Crystal & Symmetry & Case & Theory & Remark & Result \\
\hline
4H-silicon carbide & P6_3mc & under biaxial strain of +1.5% in the (0001) plane & DFT-PBEsol & - & energy relative to the unstrained structure 8.333 meV/atom; average in-plane normal stress (+ tensile, − compressive) 8.426 GPa \\
hexagonal MoP (molybdenum phosphide) & P-6m2 & under biaxial strain of -2% in the (10-10) plane & PET-OMAD-S (machine-learned potential) & - & energy relative to the unstrained structure 14.20 meV/atom; average in-plane normal stress (+ tensile, − compressive) -8.162 GPa \\
rhombohedral CdO6Sn2Zn & R3 & under biaxial strain of -2.4% in the (0001) plane & DFT-PBE & - & energy relative to the unstrained structure 14.72 meV/atom; average in-plane normal stress (+ tensile, − compressive) -7.648 GPa \\
Li2O & Fm-3m & +2.4% biaxial strain in the (110) plane & DFT-PBEsol & - & energy relative to the unstrained structure 4.594 meV/atom; average in-plane normal stress (+ tensile, − compressive) 4.266 GPa \\
rhombohedral AsBrMg2 & R-3m & under biaxial strain of +1% in the (10-10) plane & PET-OMAD-S (machine-learned potential) & - & energy relative to the unstrained structure 0.698 meV/atom; average in-plane normal stress (+ tensile, − compressive) 0.527 GPa \\
monoclinic HgIn2Mg2Pb & Pm & under biaxial strain of -1% in the (010) plane & DFT-PBEsol & doubtful & energy relative to the unstrained structure 1.125 meV/atom \\
Rh2O3(II)-type gallium oxide & - & under biaxial strain of -2.4% in the (001) plane & SevenNet-0 (machine-learned potential) & - & energy relative to the unstrained structure 13.68 meV/atom; average in-plane normal stress (+ tensile, − compressive) -9.622 GPa \\
B20 cobalt monosilicide & P2_13 & uniaxial strain ε = +2% along [001] & DFT-PBE & - & energy relative to the unstrained structure 3.532 meV/atom; tension-positive uniaxial stress 5.171 GPa \\
LaCu2Sn2 & P4/nmm & +3% uniaxial strain along [001] & DFT-PBE & - & energy relative to the unstrained structure 4.198 meV/atom; tension-positive uniaxial stress 2.131 GPa \\
Fe2Pt3Ni3 & C2/m & +1% biaxial strain in the (001) plane & MACE-MPA-0 (machine-learned potential) & - & energy relative to the unstrained structure 2.768 meV/atom; average in-plane normal stress (+ tensile, − compressive) 3.296 GPa \\
delafossite copper indium oxide & - & under biaxial strain of +2% in the (0001) plane & revPBE & - & energy relative to the unstrained structure 5.843 meV/atom; average in-plane normal stress (+ tensile, − compressive) 3.005 GPa \\
KBiHf2O6 & Pmm2 & -1.5% uniaxial strain along [010] & SCAN & - & energy relative to the unstrained structure 2.247 meV/atom; tension-positive uniaxial stress -3.288 GPa \\
orthorhombic CdCu2S2SnTe2 & Fmm2 & under biaxial strain of +1% in the (001) plane & DFT-PBEsol & - & energy relative to the unstrained structure 0.992 meV/atom; average in-plane normal stress (+ tensile, − compressive) 0.634 GPa \\
rhombohedral AlGaIn2O6 & R3 & +2.25% shear deformation between [1-100] and [0001] & MACE-MPA-0 (machine-learned potential) & - & energy relative to the unstrained structure 1.259 meV/atom; τ 1.623 GPa \\
rock-salt nickel oxide & - & under biaxial strain of +1.6% in the (110) plane, other dimensions fixed & MACE-MPA-0 (machine-learned potential) & not the ground state & energy relative to the unstrained structure 7.320 meV/atom; average in-plane normal stress (+ tensile, − compressive) 7.527 GPa \\
Ba2ScGaO4F2 & I4/mmm & +0.5% biaxial strain in the (110) plane & DFT (LDA) & - & energy relative to the unstrained structure 0.375 meV/atom; average in-plane normal stress (+ tensile, − compressive) 1.160 GPa \\
InGa5Te5Se & - & sheet, +1.5% biaxial strain in its plane & DFT-PBEsol & - & energy relative to the unstrained structure 2.982 meV/atom; avg. in-plane σ_2D (tension > 0) 0.771 N/m \\
AlB5N6 & P3m1 & +2% uniaxial strain along [1-100], other dimensions held & PET-OMat-S+D3(BJ) (machine-learned potential) & - & energy relative to the unstrained structure 5.873 meV/atom; tension-positive uniaxial stress 13.93 GPa \\
monoclinic TaAs2 (tantalum diarsenide) & C2/m & under biaxial strain of +1.6% in the (010) plane, other dimensions fixed & PET-OMAD-S+D3(BJ) (machine-learned potential) & - & energy relative to the unstrained structure 10.21 meV/atom; average in-plane normal stress (+ tensile, − compressive) 5.716 GPa \\
monoclinic Mo7W & P2/m & under biaxial strain of +1.2% in the (100) plane & DFT (LDA) & doubtful & energy relative to the unstrained structure 5.542 meV/atom \\
NbTi3O8 & Pmm2 & +4.5% biaxial strain in the (100) plane, other dimensions held & MACE-MPA-0 (machine-learned potential) & - & energy relative to the unstrained structure 45.70 meV/atom; average in-plane normal stress (+ tensile, − compressive) 8.578 GPa \\
B2 InPd & - & under biaxial strain of +3% in the (001) plane & PET-MAD-S 1.6 (machine-learned potential) & - & energy relative to the unstrained structure 4.788 meV/atom; average in-plane normal stress (+ tensile, − compressive) 1.680 GPa \\
cubic strontium titanate & - & under biaxial strain of -0.8% in the (001) plane & rigid-ion Morse (force field) & - & energy relative to the unstrained structure 1.271 meV/atom; average in-plane normal stress (+ tensile, − compressive) -2.135 GPa \\
monoclinic Pb2Se4Si & P2_1/c & uniaxial strain ε = +3% along [001] & GFN1-xTB (tight binding) & - & energy relative to the unstrained structure 2.309 meV/atom; tension-positive uniaxial stress 0.991 GPa \\
orthorhombic Cd3Se2Te & Cmc2_1 & ε = -3.6% along [100], all other strain components zero & DFT-r2SCAN & - & energy relative to the unstrained structure 8.735 meV/atom; tension-positive uniaxial stress -2.574 GPa \\
ZrSiTe & P4/nmm & -3% uniaxial strain along [110], other dimensions held & PET-OMAD-S+D3(BJ) (machine-learned potential) & - & energy relative to the unstrained structure 15.03 meV/atom; tension-positive uniaxial stress -8.622 GPa \\
orthorhombic CuFeY & Imma & under biaxial strain of +2% in the (001) plane, other dimensions fixed & DFT-PBE & doubtful & energy relative to the unstrained structure 7.432 meV/atom \\
triclinic Na4O5Te & P-1 & under biaxial strain of -2.4% in the (100) plane & DFT-PBE & - & energy relative to the unstrained structure 6.772 meV/atom; average in-plane normal stress (+ tensile, − compressive) -3.431 GPa \\
InAlPAs & R3m & +2% biaxial strain in the (10-10) plane, other dimensions held & DFT-PBEsol & - & energy relative to the unstrained structure 9.416 meV/atom; average in-plane normal stress (+ tensile, − compressive) 3.029 GPa \\
rhombohedral AsSb3Se3 & R3m & uniaxial strain ε = +2.4% along [1-100] & PET-OMAD-S+D3(BJ) (machine-learned potential) & - & energy relative to the unstrained structure 1.513 meV/atom; tension-positive uniaxial stress 0.743 GPa \\
hcp lithium & - & under biaxial strain of +3.6% in the (11-20) plane, other dimensions fixed & SevenNet-l3i5 (machine-learned potential) & - & energy relative to the unstrained structure 4.369 meV/atom; average in-plane normal stress (+ tensile, − compressive) 0.982 GPa \\
rhombohedral LiNaNb2O6 & R3 & under biaxial strain of -1.6% in the (11-20) plane & PET-OMAD-S+D3(BJ) (machine-learned potential) & - & energy relative to the unstrained structure 4.286 meV/atom; average in-plane normal stress (+ tensile, − compressive) -3.957 GPa \\